DFT results

Q: What does r²SCAN+rVV10 give for ZrSSe (S-Zr-Se from the top) on SnSe2 halfway between AbC AcB and AbC BaC stacking (stacking sequence read from the bottom up, capital letters denote anions, lattice-matched by strain) (remark: not checked against measurements)?
A: The total energy minus that of the AbC AcB-stacked structure is 9.04 meV per unit cell, the interlayer spacing d (between the facing atomic planes) is 3.259 Å and the electrostatic potential difference (vacuum above minus vacuum below) is 45.3 mV.

Task: estimate the optB86b-vdW on r²SCAN geometries result for V migration by the vacancy mechanism in Ni2Al3 (P-3m1) (on Al's site, paired with a vacancy of Al) (remark: not checked against measurements).
Answer: impurity–vacancy binding energy (positive if attractive) 0.14 eV

Task: estimate the r²SCAN on HSE06 geometries result for Y on Al's site next to Y on Al's site in alpha-Al2O3 (R-3c) (charge +2, spin 1, about C1 symmetry, nucleus: O with 4 Al at 1.88 to 2.02 Å, 2.46 Å from the atom with the most spin).
Answer: e²qQ/h for ¹⁷O -0.95 MHz and spin density integrated over the atom's Voronoi cell 0.128 electrons

Task: estimate the r2SCAN result for an O atom (bonded to 1 In and 2 Ga at 1.85 to 2.13 Å) in a-InGaZnO (In:Ga:Zn = 1:4:1) (pristine structure from quench run 4) (remark: such values missed their lab check; a learned potential made the glass).
Answer: ¹⁷O quadrupole coupling constant (C_Q) 5.50 MHz and EFG asymmetry parameter η 0.55

Q: What does PBEsol ΔSCF on r²SCAN+rVV10 geometries give for a C atom (in C12H10Co2O6; bonded to 3 C and Co) of reacted dicobalt hexacarbonyl tert-butylacetylene (rearranged) on clean (-111)-oriented monoclinic ZrO2 surface (areal coverage of 0.75 per square nanometer) (remark: its lab check passed, but had no case like this; other products may be lower)?
A: The C 1s binding energy (referenced to the vacuum level of the adsorbate-free surface, calibrated to one measured line) is 290.39 eV.

Task: estimate the rev-vdW-DF2 result for WCl6* → WCl5* + Cl* on W-precovered, Si-terminated tetragonal WSi2(112) (18.5 W/nm²) (1.24 nm² surface supercell) (remark: this method missed its lab check on clean surfaces' barriers; the layer is metastable; only an estimate, as no saddle converged).
Answer: saddle-point energy with respect to the gaseous reactant -5.50 eV

Q: What does PBEsol ΔSCF on r²SCAN+rVV10 geometries give for an O atom (bonded to H and Si, and to Hf of the surface; donating an H bond to O) of intact adsorbed SiMe3(OH) on a-HfO2 (6.7 OH/nm²) (areal coverage of 0.84 per square nanometer) (remark: its lab check passed, but had no case like this; one small patch, and a learned potential made the glass)?
A: The O 1s binding energy (referenced to the vacuum level of the adsorbate-free surface, calibrated to one measured line) is 536.82 eV and the O 1s binding energy shift relative to the substrate peak is 2.31 eV.

Q: What does HSE06 give for Al interstitial impurity inside a free-standing trigonal-prismatic (2H) MoSe2 monolayer (remark: the same atoms are lower as another defect; such sites, shapes and spins missed their lab check)?
A: The nearest-neighbor Al–Se distance in charge state +1 is 2.34 Å, the Bader (QTAIM) charge of the Al atom, q = +1 is 2.05 e, the μ_spin, net, at charge 0 is 1 μB, the nearest-neighbor Al–Se distance in charge state 0 is 2.34 Å, the Bader (QTAIM) charge of the Al atom, q = 0 is 2.05 e and the μ_spin, net, at charge -1 is 0.0 μB.